{"formula": "tetragonal TaTe4", "sg": "P4/mcc", "case": "under uniaxial strain of +1.6% in the [001] direction", "xc": "DFT-LDA", "remark": "without LO-TO splitting", "maximum zone-center phonon frequency (no LO-TO splitting) [cm⁻¹]": 184}
{"formula": "tetragonal Y2SiTe", "sg": "P4/mmm", "xc": "r²SCAN", "remark": "without LO-TO splitting", "maximum zone-center phonon frequency (no LO-TO splitting) [cm⁻¹]": 233}